First-principles data

quartz (SiO₂) in P3₂21, H-vacancy pair (Hᵢ–v_Si), lowest-energy configuration for each charge state by HSEsol (remark: the supercell may bias an open shell's anisotropy; depends on the cell's size; not checked against measurements) → slope of the formation energy with tensile biaxial strain in the (001) plane (charge 0) -67 meV/%, slope of the formation energy with tensile strain under uniaxial stress along [100] (charge 0, minimum over orientations) -69 meV/%, slope of the formation energy with tensile strain under uniaxial stress along [100] (charge 0, maximum over orientations) 42 meV/%
amorphous Al2O3 with 7.2 OH per nm², reacted Ta(NtBu)(NEt2)3 (turned into C16H41N4Ta (with H2 from the slab, on O)), coverage 0.45 per nm² by r²SCAN on r²SCAN+rVV10 geometries (remark: one small patch, and a learned potential made the glass; the surface is metastable, as it has a lower form; other products may be lower) → shift of the vacuum level by the adsorbate (relative to the adsorbate-free surface) -0.51 eV
baddeleyite (ZrO₂), Tc at the Zr position, charge +2, spin 1/2, about C1 symmetry, nucleus: Zr with 7 O at 2.04 to 2.27 Å, 3.44 Å from the atom with the most spin by DD-PBE0 on HSE06 geometries (remark: hardly checked against measurements for such a metal; the isotropic part is numerically unsure by about 3 MHz; the isotropic part lacks core polarization) → isotropic ⁹¹Zr hyperfine coupling a -14.2 MHz
fluorinated monoclinic HfO₂(-111) with a surface F density of 18.3 × 10¹⁴ cm⁻², C atom (bonded to 3 H and N; 1.7 Å above the adsorbate-free surface's top heavy atom) of intact adsorbed HfCp(NMe2)3, areal coverage of 0.76 per square nanometer by r²SCAN ΔSCF on r²SCAN+rVV10 geometries (remark: not checked against measurements; the surface is metastable, as it has a lower form; a bond of the surface opens) → core-level C 1s binding-energy shift (relative to C bonded to 3 H and N in gaseous HfCp(NMe2)3) 0.70 eV, initial-state part of the C 1s shift (relative to C bonded to 3 H and N in gaseous HfCp(NMe2)3) 1.56 eV, final-state (screening) part of the C 1s shift (relative to C bonded to 3 H and N in gaseous HfCp(NMe2)3) -0.86 eV